Computed values

P63/mmc YCuO2(11-20) on R3m MoS2(0001) by r²SCAN+rVV10 => ideal work of separation (W_sep) 0.50 J/m^2, shortest nearest-neighbor distance across the interface 2.78 Å, interface dipole (ID) -0.62 eV
PdCoO2 (01-15) [R-3m] with a Nb4N5 (100) [I4/m] overlayer by r²SCAN+rVV10 => ideal work of separation (W_sep) 2.93 J/m^2, shortest nearest-neighbor distance across the interface 2.06 Å, Φ(Nb4N5) − Φ(PdCoO2) -1.02 eV
FeAs2 (101) [Pnnm] with a TbMg (100) [Pm-3m] overlayer by r²SCAN+rVV10 (remark: this method failed a lab check: work of separation) => ideal work of separation (W_sep) 3.21 J/m^2
Zn(0001) on WSi2(001) (molybdenum disilicide structure) by r²SCAN+rVV10 => separation work 1.96 J/m^2, metal–substrate work of adhesion Wa (not exceeding 2σ_metal) 1.15 J/m^2, contact angle (CA) 0 °, vertical distance across the interface 2.06 Å